DFT results

ordered Hg0.5Zn0.5Te (No. 115) by PBE -> modulus of rigidity (Hill average) 20.95 GPa, modulus of elasticity (Hill average) 55.25 GPa, elastic stiffness coefficient c11 79.54 GPa, elastic stiffness coefficient c12 27.12 GPa, elastic stiffness coefficient c13 43.56 GPa, elastic stiffness coefficient c33 69.57 GPa
ZrTiGe2Si2 (C2), (100) surface, 4.4 Å film by r2SCAN -> electronic DOS in a window of about ±0.2 eV centered on the Fermi energy 0.328 states/eV per atom
Na-Ag-In compound Na3AgIn2 (No. 227) by r2SCAN -> formation energy from the elements -0.19 eV/atom
delafossite PdCoO2 (R-3m), (11-20) surface, 8.6 Å film by PBEsol -> electronic DOS in a window of about ±0.2 eV centered on the Fermi energy 0.566 states/eV per atom